r2SCAN predicts that Sr3SnGe2F18 in Immm has a cell volume per atom of 19.5 Å³ per atom.
r2SCAN gives Ag substituting for Cu in Y5CuTe4 in I4/m (1 in 4) an energy of substitution of -0.04 eV.
HSE06 predicts that Sn substituting for Al in Y2CoAl in P4/mmm (1 in 8) has an electronic DOS in a window of about ±0.4 eV centered on the Fermi energy of 0.375 states/eV per atom, a spin polarisation near the Fermi level of 19.37 %, a net spin magnetic moment per cell of 8.28 Bohr magnetons and a maximum spin magnetic moment on a single atom of 1.816 Bohr magnetons.
MACE-MPA-0 (machine-learned potential) gives monoclinic HfTi3MoIr3 intermetallic in C2/c, #15 a shear modulus (VRH average) of 71.05 GPa, a Young's modulus (Voigt–Reuss–Hill average) of 190.6 GPa, a maximum phonon frequency at Γ (simulation cell) of 275.5 cm⁻¹, an energy of mixing ΔE_mix (reference states: Ti4MoIr3 and Hf4MoIr3, both in space group I4/mmm) of 25.43 meV/atom, a ν (Hill average) of 0.342 and an isotropic aggregate VP of 4.740 km/s.
HSE06 predicts that a neutral niobium vacancy (site 2 of 3) in trigonal Nb10Si6C in P-31m, #162 (34-site supercell, all Δμ = 0 relative to the elemental phases) (remark: doubtful: it includes the strain energy of another functional's geometry) has a formation enthalpy of 2.14 eV.
r2SCAN gives the orthorhombic CN(010) surface in Pnnm, #58 (d_slab = 7.9 Å) a surface energy γ of 2.24 J/m2.
HISS predicts that the (010) surface of LaTeO4F in C2/m (7.6 Å film) has a theoretical band-gap energy of 6.11 eV.
PET-MAD-S 1.6 (machine-learned potential) predicts that the (001) surface of orthorhombic BaCuGa2 intermetallic in Cmcm, #63 (d_slab = 10.6 Å) has a surface energy γ of 0.86 J/m2.
PBEsol gives a lanthanum-for-erbium substitution in cubic Cs2NaErCl6 (cesium sodium erbium chloride) in Fm-3m, #225 (1-in-4 replacement) (remark: doubtful: the cells may be in different spin or electronic states, so their differences needn't come from the stated change) an energy of substitution of -1.08 eV.
r2SCAN gives orthorhombic In3AsS2 in Immm, #71 an a-axis lattice constant of 3.967 angstrom, a b of 5.631 angstrom and a lattice parameter c of 12.07 angstrom.
PBEsol predicts that a neutral phosphorus-on-aluminum antisite (next to 4 P) in trigonal InAl3P2As2 in P3m1, #156 (32-site supercell, all Δμ = 0 relative to the elemental phases) has a formation enthalpy of 2.52 eV.
PET-OMAD-S (machine-learned potential) predicts that trigonal MgCdZnSe3 (magnesium cadmium zinc selenide) in P3m1, #156 has a shear modulus (VRH average) of 16.83 GPa, a Young's modulus (Voigt–Reuss–Hill average) of 45.59 GPa, a C11 of 78.91 GPa, a C12 of 40.86 GPa, a C13 of 35.27 GPa and a C33 of 88.72 GPa.